## CaMgSi₂O₆ (R-3)
DFT (PBEsol) results
electron band mass: 0.53 m_e